At the r2SCAN+rVV10 and r2SCAN level, SrAgSbTe3 (P21/m) shows a Froehlich coupling parameter of the electron polaron of 0.888, an electron polaron stabilization energy of 15 meV, an electron-polaron mass m$_{pol}$ of 0.31 m₀ and an average energy of the polar longitudinal-optic modes of 17 meV.
At the r2SCAN+rVV10 and r2SCAN level, CaZn(TeO3)2 (C2/c) shows a Froehlich coupling parameter of the electron polaron of 5.11, an electron polaron stabilization energy of 251 meV, an electron-polaron mass m$_{pol}$ of 10 m₀, a Fröhlich electron-phonon coupling parameter for holes of 7.68 and an average energy of the polar longitudinal-optic modes of 46 meV.